| Crystal | Space group | System | Method | Largest eigenvalue of the on-site force-constant matrix (all other atoms held fixed) [eV/Å²] | Second-largest eigenvalue of the single-atom Hessian (all other atoms frozen) [eV/Å²] | Smallest eigenvalue of the on-site force-constant matrix with all other atoms held fixed [eV/Å²] |
|---|---|---|---|---|---|---|
| HfZrO4 | Pc | Si on Hf's site next to Si on Hf's site, polar orthorhombic phase, Hf and Zr in alternate (001) planes, charge 0, C1 symmetry, atom: the defect's Si with the shorter distance to its nearest O, with 5 O as neighbours | r2SCAN | 32.8 | 27.8 | 15.3 |